r2SCAN+D3(BJ) predicts that Cr substituting for W (site 1 of 2) in NbW2MoS8 (P1) (1 in 6) has a unit-cell edge length a of 3.210 Å, a lattice constant b of 7.082 Å, a lattice constant c of 9.567 Å, a mean distance between the dopant and its 6 nearest neighbours of 2.329 Å and a ΔV_atom/V_atom of -0.786 %.
DFT-r2SCAN predicts that Ca2CuSb (I4/mmm) has a unit-cell edge length a of 5.261 Å, a lattice constant c of 7.398 Å, a ρ_calc of 4.305 g/cc, a mean nearest-neighbour (NN) spacing of 3.216 Å and an average distance from Ca to its 8 nearest neighbors of 3.216 Å.
DFT-r2SCAN gives Ag substituting for Zn in LiNbO3-type ZnSnO3 (R3c) (1 in 8) a unit-cell edge length a of 5.309 Å, a lattice constant c of 14.08 Å, a mean distance between the dopant and its 3 nearest neighbours of 2.184 Å and a ΔV_atom/V_atom of 1.386 %.
DFT-PBEsol predicts that a slab model of the (001) surface of PtCu₂ (with a thickness of about 11 Å) has a unit-cell edge length a of 3.691 Å, a lattice constant b of 3.691 Å, a mean nearest-neighbour (NN) spacing of 2.571 Å and a thickness between the outermost atoms of 9.153 Å.